Within r²SCAN+rVV10, a neutral vacancy on the Se sublattice (V<sub>Se</sub>) (site 2 of 8) in NbWMo<sub>2</sub>Se<sub>8</sub> (niobium tungsten molybdenum selenide) (Cm) (24-atom supercell, referenced to the pure elements) (remark: doubtful: the cells may differ in a second way, such as a distortion that only some of them made, so their differences needn't come from the stated change) is found to have a ΔE<sub>f</sub> of 3.44 eV.
A neutral vacancy on the Sn sublattice (V<sub>Sn</sub>) in Ba<sub>3</sub>Sn<sub>2</sub>BiO<sub>9</sub> (barium tin bismuth oxide) (P-3m1) (30-atom supercell, referenced to the pure elements) was studied in DFT (PBEsol) (remark: doubtful: a missing or small moment may come from starting with too little spin, or none), where its ΔE<sub>f</sub> equals 8.79 eV.
A neutral P-on-In antisite (P<sub>In</sub>) (next to 1 N) in In<sub>4</sub>NP<sub>3</sub> (Pmm2) (32-atom supercell, referenced to the pure elements) was studied in r²SCAN+D3(BJ), where its ΔE<sub>f</sub> equals 1.79 eV.
Within rev-vdW-DF2, a neutral Ni-on-Rh antisite (site 1 of 3) in Nb2Rh3Ni3 (Pmmm) (32-atom cell, from the pure elements) (remark: doubtful: it includes the strain energy of another functional's geometry) is found to have a ΔE<sub>f</sub> of 0.33 eV.
A neutral N-on-As antisite in LaZnAsN (P63mc) (32-atom cell, from the pure elements) was studied in r²SCAN+SOC (remark: doubtful: it includes the strain energy of another functional's geometry), where its ΔE<sub>f</sub> equals 1.79 eV.
Within rev-vdW-DF2, a neutral S vacancy (next to 4 Cd) in Cd2ZnS2Se (Cm) (24-atom cell, from the pure elements) (remark: doubtful: it includes the strain energy of another functional's geometry) is found to have a ΔE<sub>f</sub> of 2.28 eV.
A neutral Al-on-Mg antisite (Al<sub>Mg</sub>) in a sheet of Al<sub>2</sub>Mg<sub>2</sub>S<sub>2</sub>Se<sub>3</sub> (36-atom supercell, referenced to the pure elements) was studied in MACE-MPA-0+D3(BJ) (machine-learned potential), where its ΔE<sub>f</sub> equals 0.91 eV.
Within DFT (PBEsol), a neutral Ni-on-Fe antisite (next to 5 Ni and 7 Pt) in Fe3Pt4PdNi4 (Pm) (24-atom cell, from the pure elements) is found to have a ΔE<sub>f</sub> of 0.25 eV.